Q: What does r²SCAN+rVV10 give for an antipolar Pbca ZrO2 (100) slab in vacuum (6 cation layers) (indices for (a, b, c) = (10.1, 5.3, 5.1) Å, substitutional NH on O sites, 1 per 27 Å² on each side) (remark: not checked against measurements)?
A: The mean bond length of O bound to 4 cations (at the surface) is 2.20 Å and the mean Bader charge of O bound to 4 cations (at the surface) is -1.36 e.

Task: estimate the HSE06 (partly with r²SCAN force constants) + T-matrix and Boltzmann transport result for tungsten at the boron position (WB) in BN (boron nitride) (F-43m) (charge state q = 0, spin S = 1/2, defect density 1×10²⁰ cm⁻³) (remark: the same calculation in r2SCAN missed its lab check; leaves out scattering by the defect's spin or reorientation; from a small supercell, whose images affect the defect strongly; the force constants are rough).
Answer: lattice thermal conductivity at 300 K (free paths limited by boundaries to 20 nm) 55.5 W/(m K), lattice thermal conductivity at 300 K (free paths limited by boundaries to 100 nm) 132 W/(m K) and lattice thermal conductivity at 300 K (free paths limited by boundaries to 1000 nm) 218 W/(m K)

Task: estimate the r²SCAN+rVV10 result for Si2H6 adsorbed on amorphous SiO2 with 4.1 OH per nm² (1.45 nm² cell) (remark: one patch of a glass that a learned potential made; the slab has a lower form).
Answer: shortest distance from the molecule's H to the surface's H 1.79 Å

Q: What does rev-vdW-DF2 give for RuO3(OH)* on Al-terminated RuAl(100)?
A: The shortest bond from adsorbate Ru to surface Al is 2.68 Å, the shortest bond from adsorbate Ru to surface Ru is 2.95 Å, the shortest bond from adsorbate O to surface Al is 1.76 Å, the longest Ru-O bond length within the adsorbate is 2.23 Å and the O-H bond length within the adsorbate is 0.97 Å.

Task: estimate the vdW-DF2 result for CF4 adsorbed on bare Ru(0001) (coverage 0.99 per nm², intact) (remark: the same calculation in r2SCAN+rVV10 missed its lab check).
Answer: adsorption energy (negative if bound) -0.17 eV

Q: What does r²SCAN+rVV10 give for the reaction H* + H* → H2(g) (recombinative desorption) at two neighbouring top atoms (Ga-H and Ga-H) on H-covered GaN(0001), strained by +3.0% in its plane (75% H coverage of the top-layer atoms, lateral cell area 1.11 nm²)?
A: The H-H distance at the transition state (a bond that the reaction forms) is 0.78 Å, the Ga-H distance at the transition state (a bond that the reaction breaks, shorter of two) is 2.40 Å, the Ga-H distance at the transition state (a bond that the reaction breaks, longer of two) is 2.45 Å and the lower bound on the transition state's imaginary frequency is 368 cm-1.

Q: What does transition-state theory on r²SCAN+rVV10 give for the reaction C3H9Si* + H2O → C3H10OSi + H* at a full inhibitor layer of (diethylamino)trimethylsilane (bound by SiMe3(NEt2) + H* → SiC3H9* + C4H11N; 2.5 per nm²) on amorphous HfO2 with 6.7 OH/nm² (1.19 nm² slab cell, gas phase at 10 Pa) (remark: this method missed its lab check on layers' densities and losses; one patch of a glass that a learned potential made; with estimated vibrations)?
A: The log10 of the prefactor of the reaction from the adsorbed state in s⁻¹ (250 °C) is 12.0 and the log10 of the rate constant of the reaction from the adsorbed state in s⁻¹ (250 °C) is -6.6.

In the lab, TaSi2 (P6222) shows a work function of 4.71 eV (298 K).
Q: What does r²SCAN+rVV10//rev-vdW-DF2 give for the (10-12) surface plane of TaSi2 (tantalum disilicide) (P6_422) (outer planes as cut: Si/Si2/Si/TaSi at depths of 0.0/0.5/0.9/1.3 Å) (remark: not checked against measurements)?
A: The work function is 5.07 eV.

Task: estimate the PBEsol result for AlTa3C2 (P6_3/mmc) (at the r2SCAN equilibrium geometry).
Answer: product ρλ of resistivity and mean free path (constant mean free path, along a) 67.0 ×10⁻¹⁶ Ω m², product ρλ of resistivity and mean free path (constant mean free path, along c) 86.6 ×10⁻¹⁶ Ω m² and product ρλ of resistivity and mean free path (constant mean free path, from the conductivity's mean over directions) 72.5 ×10⁻¹⁶ Ω m²

Task: estimate the r²SCAN+rVV10 result for the reaction O-H* + Mo(NtBu)2(NMe2)2 → O-Mo(NtBu)2(NMe2)* + HNMe2 (Mo(NtBu)2(NMe2)2 = bis(tert-butylimido)bis(dimethylamido)molybdenum) at a full inhibitor layer of bis(dimethylamino)dimethylsilane (bound by SiMe2(NMe2)2 + H* → SiC4H12N* + C2H7N; 1.8 per nm²), less one molecule per cell, on amorphous Al2O3 with 7.2 OH per nm² (1.11 nm² cell) (remark: one patch of a glass that a learned potential made; the slab has a lower form).
Answer: reacting H-N distance at the transition state 1.30 Å, reacting Mo-O distance at the transition state 2.24 Å, reacting O-H distance at the transition state 1.18 Å and reacting Mo-N distance at the transition state 2.17 Å

Task: estimate the r²SCAN result for Rh (rhodium) (Fm-3m) (under [110] uniaxial tensile stress).
Answer: distance between the Rh-Rh neighbours that the load stretches most (at 0% tensile strain) 2.687 Å, distance between the Rh-Rh neighbours that the load stretches most (at 1% tensile strain) 2.714 Å, distance between the Rh-Rh neighbours that the load stretches most (at 2.5% tensile strain) 2.754 Å, distance between the Rh-Rh neighbours that the load stretches most (at 5% tensile strain) 2.822 Å, distance between the Rh-Rh neighbours that the load stretches most (at 7.5% tensile strain) 2.889 Å and distance between the Rh-Rh neighbours that the load stretches most (at 8.8% tensile strain) 2.922 Å

Q: What does r²SCAN + transition-state theory with a kT/h prefactor give for a regular Si-O bond near the interface of orthorhombic Hf0.5Zr0.5O2(100) on amorphous SiO2 (0.6 Å into the amorphous SiO2 from interface 1, total charge 0, reaction: among the atoms of Si-O + H2O, a step that breaks Hf-O, Hf-O and O-H and forms Hf-O and O-H) (remark: one path at one site in one model; a more direct path may be much lower; not checked against measurements)?
A: The log10 of the zero-point-corrected forward rate per second (at 125 °C) is -9.1, the log10 of the zero-point-corrected forward rate per second (at 400 °C) is 0.1, the log10 of the zero-point-corrected reverse rate per second (at 125 °C) is 9.4 and the log10 of the zero-point-corrected reverse rate per second (at 400 °C) is 11.1.

Task: estimate the HISS result for the O-site N dopant in amorphous InGaZnO (In/Ga/Zn = 1/1/4) (at the oxygen site bound to zinc at 1.97 and 1.97 Å and to indium at 2.08 and 2.48 Å prior to defect formation) (remark: a learned potential made the glass; not checked against measurements, and a related check on crystals missed; one site in one model).
Answer: reaction energy of filling the O vacancy (negative if favourable) (from ½N2, charge 0 when empty and -1 when filled, Fermi level at the conduction band minimum) 0.63 eV and reaction energy of filling the O vacancy (negative if favourable) (from ½N2, charge +2 when empty and -1 when filled, Fermi level at the conduction band minimum) -0.36 eV

Q: What does PBE0-D3(BJ) give for the gas-phase reaction GaMeCl2 → GaCl2 + Me (remark: not checked against measurements)?
A: The bond dissociation enthalpy at 298 K is 306.2 kJ/mol and the reaction entropy at 298 K and 1 bar is 147 J/(mol K).

Q: What does PBE0-D3(BJ)//ωB97X-D3(BJ) give for gaseous Sn(vinyl)3 (name: trivinyltin) (remark: not checked against measurements)?
A: The vertical ionization energy is 7.10 eV, the adiabatic ionization energy is 6.17 eV, the vertical electron affinity is 1.24 eV, the adiabatic electron affinity is 1.87 eV and the anion vertical detachment energy is 2.42 eV.

Task: estimate the r²SCAN+rVV10 result for an uncharged 180° domain wall in an NbOI2-type monolayer of NbOI2 (at +2% strain along the metal-oxygen chain axis with the other axis held, started within a pair of chains, two walls per 4 cells) (remark: not checked against measurements; the wall may be at a saddle, and functionals differ widely).
Answer: wall energy (negative if stripes are preferred) 1.45 meV/Å, wall width (from the steepest gradient between rows) 3.2 Å and peak polar displacement between the walls as a share of the uniform layer's 1

Task: estimate the optB88-vdW//r²SCAN+rVV10 result for the reaction [CH3S]* + Ru(EtCp)2 → EtCp* + [CH3S]Ru(EtCp) (Ru(EtCp)2 = bis(ethylcyclopentadienyl)ruthenium) at a full inhibitor layer of methanethiol (bound by MeSH → CH3S* + ½ H2; 6.2 per nm²) on clean (100) surface of TiN (simulation cell cross-section 1.78 nm²) (remark: not checked against measurements; from a constrained structure, not a true saddle).
Answer: transition-state energy (relative to the separated reactants) 5.25 eV and activation barrier (from the adsorbed state) 6.16 eV

Q: What does PBE0-D3(BJ)//ωB97X-D3(BJ) give for the gas-phase dissociative ionization e⁻ + Zr(MeCp)2(OMe) → Zr(MeCp)(OMe) + MeCp⁺ + 2 e⁻ (remark: not checked against measurements; a ground state's spin is unsure)?
A: The thermochemical threshold energy at 0 K is 12.20 eV.

Q: What does HSE06 ΔSCF on r²SCAN geometries give for Ir on C's site in C (Fd-3m) (charge -1, atom: Ir with 13 C at 1.84 to 2.58 Å, part of the defect) (remark: such values missed their lab check, which had only other elements; the frozen core may make Ir's shifts too large)?
A: The core-level Ir 4f binding-energy shift (relative to Ir on C's site at charge +1) is -3.62 eV.

Task: estimate the r²SCAN ΔSCF result for amorphous InGaZnO4 of low density (5.53 g/cm³) (defect-free, quenched sample 3) (remark: such values missed their lab check; a learned potential made the glass).
Answer: change in the mean binding-energy difference O 1s less In 3d (relative to crystalline In2O3) 0.20 eV, change in the mean binding-energy difference O 1s less Ga 2p (relative to crystalline β-Ga2O3) -0.21 eV and change in the mean binding-energy difference O 1s less Zn 2p (relative to crystalline ZnO) -0.38 eV

Task: estimate the HSE06 on r²SCAN geometries result for an O atom (neighbours Zn at 1.89 Å (which has 3 O), Zn at 1.99 Å (4 O), In at 2.16 Å (4 O), In at 2.28 Å (6 O); 2.69 Å from the defect) at an O vacancy (charge 0; the missing O was bonded to 2 In and 2 Zn; nearest metals Zn at 1.6 Å, In at 1.9 Å, In at 2.2 Å, Zn at 2.4 Å and In at 3.5 Å) in amorphous InGaZnO_x (In/Ga/Zn molar ratio 2/1/1) (remark: such values missed their lab check; a learned potential made the glass).
Answer: quadrupole coupling C_Q of ¹⁷O 2.10 MHz and field-gradient asymmetry η 0.53

Q: What does LDA on r²SCAN+rVV10 geometries give for a ferroelectric Pca2_1 Hf0.5Zr0.5O2(001) film sandwiched between Ti-terminated TiN(111) electrodes under short-circuit conditions (8 cation planes thick, ordered alloy, rock-salt TiN strained to fit the film, abrupt single-domain model, polarization counted from cubic fluorite, with 1 O added for each outermost cation at its top interface) (remark: not checked against measurements)?
A: The energy difference between the polarities (polarized up minus down) is -0.14 J/m².

Task: estimate the r²SCAN-D4//ωB97X-D3(BJ) result for the gas-phase dissociative ionization e⁻ + BMe2(OEt) → BMe2 + OEt⁺ (rearranged) + 2 e⁻ (remark: not checked against measurements).
Answer: thermochemical threshold energy at 0 K 11.89 eV

Task: estimate the r²SCAN+rVV10 result for a full inhibitor layer of methoxytrimethylsilane (bound by SiMe3(OMe) → SiC4H11O* + ½ H2) on clean tungsten (110) surface (1.48 nm² periodic slab, molecular surface concentration 2.7 nm⁻²) (remark: this method missed its lab check on layers' densities and losses; a molecule has in effect broken).
Answer: mean reaction energy per molecule -1.23 eV and reaction energy of putting back the most weakly held molecule -0.99 eV